Computed values

formula  symmetry  functional  remark  result  experiment
In₂AsN  Pna2₁  r2SCAN+rVV10  -  volume 21 A^3/atom  -
Mg₂V₅O₈  P4₂/mmc  r2SCAN+U  -  volume 10 A^3/atom  -
Cu11O8(AsO4)2  P-1  r2SCAN meta-GGA  -  bulk modulus B0 128 GPa  -
YFeAsO₆  Pna2₁  r2SCAN+U+rVV10  -  formation enthalpy -2.1 eV/atom  -
Ca4NiO5  Pmma  LDA+U, by the generalised Bloch theorem  -  spin-spiral stabilisation energy relative to the most stable collinear order (generalised Bloch theorem) 0.6 meV per magnetic atom  -
CsNa₂YBi₂  Pbcm  r2SCAN meta-GGA  -  D_calc 4.81 g/cm³; ΔE vs. competing phases 27 meV per atom; E_coh 2.64 eV/atom  -
YNiNbO₅  P1̄  r2SCAN+U  the magnetic order is undecided  magnetization M 0.1 μB per atom  -
T2-MgAl2C2  P-3m1  derived from diffusion Monte Carlo on cohesion (with LDA's fixed nodes) and from the RPA on formation and cohesion (on r2SCAN's orbitals)  -  RPA underestimate of E_coh 0.26 eV/atom  -
Ru₂WO₆  P2₁/c  r2SCAN+U  -  volume 11 A^3/atom  -
Li3AlF6  Pna21  r2SCAN0  -  volume 9 A^3/atom  -
Li₂IrTeSe₅  P1̄  r2SCAN meta-GGA  -  D_calc 6.12 g/cm³; ΔE vs. competing phases 59 meV per atom; E_coh 3.37 eV/atom; DOS(EF) 0.43 per eV per atom  -
BaMn3FeF11  P63  r2SCAN meta-GGA  -  volume 14 A^3/atom  -
PtHf₂S₅  C2/m  r2SCAN+rVV10  -  formation enthalpy -1.4 eV/atom  -
ScSbSe₂  R3̄m  r2SCAN+rVV10  -  volume 26 A^3/atom  -
SrMo₂O₇  P1̄  r2SCAN meta-GGA  -  D_calc 4.51 g/cm³; ΔE vs. competing phases 46 meV per atom; E_coh 5.74 eV/atom  -
CdFe₂S₄  I4̄2m  r2SCAN+rVV10  -  formation enthalpy -0.5 eV/atom  -
Sb₂SiS₅  P2₁  r2SCAN+rVV10  -  magnetization M 0.0 μB per atom  -
MgFe₄P₂(010) surface  Pnnm  r2SCAN meta-GGA  -  vacuum work function 3.5 eV  -
NiMn2O4  Cm  r2SCAN+U  -  site magnetic moment (max.) 3.96 Bohr magnetons; μ0M 0.93 T; E(lowest non-FM order) − E(FM) -40 meV per magnetic atom  NiMn2O4 (phase not stated): saturation moment per atom = 0.25 μB (4.2 K, cation distribution parameter y = 0.93)
CaZnUO5  Pnma  r2SCAN meta-GGA  -  volume 16 A^3/atom  -
CsAg  Pm3̄m  r2SCAN meta-GGA  -  volume 44 A^3/atom  -
MgTa2N4  Cc  r2SCAN meta-GGA  -  shear elastic modulus 72 GPa; E 191 GPa  -
CsNiO₂  I4̄2d  r2SCAN+U  -  site magnetic moment (max.) 1.79 Bohr magnetons; μ0M 0.00 T; E(lowest non-FM order) − E(FM) -279 meV per magnetic atom  -
BiB₂Se₆  P1̄  r2SCAN+rVV10  -  D_calc 4.88 g/cm³; ΔE vs. competing phases 34 meV per atom; E_coh 3.69 eV/atom  -